First-principles data

formula, case, theory, remark, "ΔEB(O 1s, initial state) with respect to the pristine-film O average [eV]", initial-state O 1s core-level binding energy shift relative to the same atom in the defect-free structure [eV]
amorphous InGaZnO4 cooled from the melt at 3 K/ps, "O atom (neighbours Ga at 1.82 Å (which has 4 O), Zn at 1.89 Å (3 O), In at 2.23 Å (6 O); 2.67 Å from the defect) at an O vacancy (charge 0; the missing O was bonded to 1 Ga and 2 Zn; nearest metals Zn at 1.5 Å, Ga at 1.7 Å, Zn at 1.9 Å, Zn at 3.2 Å and Zn at 3.5 Å)", r²SCAN, not checked against measurements; a learned potential made the glass; with the core hole its sign may differ, -0.13, 0.32
a-Ga-Zn-O (cation ratio Ga:Zn = 2:1), "O atom (bonded to 2 Ga and 1 Zn; 3.16 Å from the defect) at an O vacancy (charge +2; the missing O was bonded to 3 Ga; nearest metals Ga at 2.0 Å, Ga at 2.2 Å, Ga at 2.4 Å, Zn at 3.1 Å and Ga at 3.1 Å)", r²SCAN, "not checked against measurements; a learned potential made the glass; without the cell's charged background, about 0.2 eV higher per unit of positive charge; with the core hole its sign may differ", 0.35, 0.35
amorphous In-Ga-Zn oxide (In:Ga:Zn = 1:4:1), "O atom (bonded to 3 Ga; 3.01 Å from the defect) at interstitial H (charge +1; as a hydroxyl; nearest metals Ga at 2.5 Å, Zn at 2.5 Å, In at 3.0 Å, Ga at 3.4 Å and In at 3.4 Å)", r²SCAN, "not checked against measurements; a learned potential made the glass; without the cell's charged background, about 0.2 eV higher per unit of positive charge; with the core hole its sign may differ", 0.05, 0.35
amorphous In-Ga-Zn oxide (In:Ga:Zn = 4:2:3), "O atom (bonded to 1 In, 1 Ga and 1 Zn; 3.74 Å from the defect) at an O vacancy (charge +2; the missing O was bonded to 1 Ga and 2 Zn; nearest metals Zn at 2.0 Å, Ga at 2.1 Å, Zn at 2.3 Å, In at 3.5 Å and Ga at 3.6 Å)", r²SCAN, "not checked against measurements; a learned potential made the glass; without the cell's charged background, about 0.2 eV higher per unit of positive charge; with the core hole its sign may differ", -0.16, 0.26